crystal	system	functional	remark	ΔV (top vacuum − bottom vacuum) [mV]	in-plane rigid-layer mode frequency [1/cm]	interlayer breathing mode frequency in the rigid-layer approximation [1/cm]
SnSSe on ZrS₂ with the Se plane at the interface (Se-Sn-S upward), AbC AbC stacking	stacking notation starts at the bottom, capitals mark anions, common in-plane lattice imposed on the layers	optB86b-vdW	not checked against measurements	-298.9	17.2	35.3
bilayer of GaSe-type GaInSe2 (Se-In-Ga-Se from the bottom) on ZrSe2 in AbC AbbA stacking	stacking notation starts at the bottom, capitals mark anions, common in-plane lattice imposed on the layers	rev-vdW-DF2	not checked against measurements	298.7	15.0	28.3